First-principles data

monoclinic AgZnInTe3 in Cm | HSE06 hybrid DFT | theoretical least direct gap: 0.97 eV | theoretical band gap with spin-orbit coupling: 0.81 eV | density: 5.73 g/cm³ | energy above competing phases: 15 meV/atom